DFT results

Compound & Symmetry & Functional & Direct-transition absorption onset at α = 1 × 10⁴ cm⁻¹ [eV] & Calculated absorption threshold measured from the band-gap energy [eV] & Direct-transition absorption onset at α = 10 × 10⁴ cm⁻¹ [eV] & α at 589 nm (direct transitions only) [per μm] & Ideal solar conversion efficiency of a 0.5 micron thick PV cell without phonon-assisted absorption [%] \\
\hline
C$_{6}$H$_{4}$BF$_{3}$O$_{2}$ (trifluorophenylboronic acid) & P$\bar{1}$, #2 & r2SCAN+rVV10 shifted to the HSE06 gap & 4.88 & 0.29 & 5.02 & 0.00 & 0.0 \\
K$_{2}$PbCdCl$_{6}$ & P4mm, #99 & r2SCAN+rVV10 shifted to the HSE06 gap & 4.09 & 0.73 & 4.17 & 0.00 & 0.0 \\
MgSn$_{2}$F$_{6}$ & P2$_{1}$/c, #14 & r2SCAN shifted to the HSE06 gap & 5.38 & 0.15 & 5.55 & 0.00 & 0.0 \\
C$_{30}$H$_{39}$N$_{3}$O$_{7}$ & P1, #1 & r2SCAN+rVV10 shifted to the HSE06 gap & 5.69 & 0.29 & 5.91 & 0.00 & 0.0 \\
C$_{16}$H$_{24}$Br$_{2}$O$_{8}$ & P$\bar{1}$, #2 & r2SCAN+rVV10 shifted to the HSE06 gap & 4.17 & 0.01 & 4.17 & 0.00 & 0.0 \\
Al$_{2}$O$_{3}$ (alumina) & C2/c, #15 & r2SCAN shifted to the HSE06 gap & 6.69 & 0.15 & 8.15 & 0.00 & 0.0 \\
ordered Cs$_{0.6}$Li$_{0.4}$Br$_{0.6}$Cl$_{0.4}$ & I4/mmm, #139 & r2SCAN+rVV10 shifted to the HSE06 gap & 5.86 & 0.11 & 6.48 & 0.00 & 0.0 \\
ordered Ba$_{0.5}$Ca$_{0.5}$Al$_{2}$O$_{4}$ & Imm2, #44 & r2SCAN shifted to the HSE06 gap & 6.89 & 0.54 & 7.47 & 0.00 & 0.0 \\
RbLaW$_{2}$O$_{8}$ (rubidium lanthanum tungstate) & C2/m, #12 & r2SCAN shifted to the HSE06 gap & 5.28 & 0.07 & 5.45 & 0.00 & 0.0 \\
VO$_{2}$F (vanadium dioxyfluoride) & P3$_{1}$, #144 & r2SCAN shifted to the HSE06 gap & 3.51 & 0.02 & 3.78 & 0.00 & 1.2 \\
LaBiO$_{2}$Cl$_{2}$ & P4mm, #99 & r2SCAN shifted to the HSE06 gap & 3.94 & 0.39 & 5.01 & 0.00 & 0.1 \\
Pb(OH)Cl & Pnma & r2SCAN shifted to the HSE06 gap with spin–orbit coupling & 4.15 & 0.04 & 4.54 & 0.00 & 0.0 \\
MgB2S4 & P21/c & r2SCAN shifted to the HSE06 gap & 4.33 & 0.30 & 4.95 & 0.00 & 0.0 \\
Ruddlesden-Popper Sr$_{2}$HfO$_{4}$ & I4/mmm, #139 & r2SCAN shifted to the HSE06 gap & 5.83 & 0.56 & 6.24 & 0.00 & 0.0 \\
BaSr(SO3)2 & C2/c & r2SCAN shifted to the HSE06 gap & 6.00 & 0.06 & 6.25 & 0.00 & 0.0 \\
ScNbO$_{4}$ (scandium niobate) & C2/c, #15 & r2SCAN shifted to the HSE06 gap & 5.17 & 0.25 & 5.38 & 0.00 & 0.0 \\
NaCa2YCl8 & P2/m & r2SCAN+rVV10 shifted to the HSE06 gap & 6.35 & 0.12 & 6.56 & 0.00 & 0.0 \\
Na$_{2}$CaHf$_{3}$O$_{8}$ & R3m, #160 & r2SCAN shifted to the HSE06 gap & 6.01 & 0.26 & 6.18 & 0.00 & 0.0 \\
K$_{2}$NaZn$_{2}$H$_{5}$C$_{4}$O$_{14}$ & P2$_{1}$/c, #14 & r2SCAN+rVV10 shifted to the HSE06 gap & 7.23 & 0.83 & 7.93 & 0.00 & 0.0 \\
LuCr$_{4}$Am$_{3}$O$_{12}$ & Pm, #6 & r2SCAN+U shifted to the HSE06 gap & 3.14 & 0.10 & 3.21 & 0.00 & 3.0 \\
CsKLiH$_{3}$ & P2$_{1}$/m, #11 & r2SCAN shifted to the HSE06 gap & 4.03 & 0.13 & 4.40 & 0.00 & 0.0 \\
ZnF$_{2}$ (zinc fluoride) & Cmce, #64 & r2SCAN+rVV10 shifted to the HSE06 gap & 7.27 & 0.74 & 8.35 & 0.00 & 0.0 \\
Na$_{2}$SrTa$_{2}$O$_{7}$ & I4/mmm, #139 & r2SCAN shifted to the HSE06 gap & 4.87 & 1.26 & 5.52 & 0.00 & 0.0 \\
C$_{3}$H$_{2}$K$_{2}$O$_{5}$ & P2$_{1}$/c, #14 & r2SCAN+rVV10 shifted to the HSE06 gap & 6.69 & 0.05 & 7.20 & 0.00 & 0.0 \\
NiTiO$_{3}$ (nickel titanate) & P1, #1 & r2SCAN+U shifted to the HSE06 gap & 3.80 & 0.15 & 4.28 & 0.00 & 0.3 \\
ZnCoTe$_{3}$O$_{8}$ & C2, #5 & r2SCAN+U shifted to the HSE06 gap & 4.33 & 0.24 & 4.82 & 0.00 & 0.0 \\
SrPb(CN2)Cl2 & Cm & r2SCAN shifted to the HSE06 gap with spin–orbit coupling & 3.52 & 0.05 & 4.11 & 0.00 & 1.1 \\
Be2PH & Pm & r2SCAN shifted to the HSE06 gap & 3.76 & 0.70 & 4.32 & 0.00 & 1.0 \\
Pb$_{3}$GaCl$_{7}$ & C2/m, #12 & r2SCAN shifted to the HSE06 gap with spin–orbit coupling & 3.84 & 0.29 & 3.89 & 0.00 & 0.2 \\
CaTi$_{4}$(PO$_{4}$)$_{6}$ (calcium titanium phosphate) & R$\bar{3}$, #148 & r2SCAN shifted to the HSE06 gap & 4.64 & 0.00 & 4.69 & 0.00 & 0.0 \\
MnZrF6·5H2O & C2 & r2SCAN+U+rVV10 shifted to the HSE06 gap & 6.62 & 0.89 & 8.80 & 0.00 & 0.0 \\
AsP2O7 & P1 & r2SCAN shifted to the HSE06 gap & 4.21 & 0.01 & 4.36 & 0.00 & 0.0 \\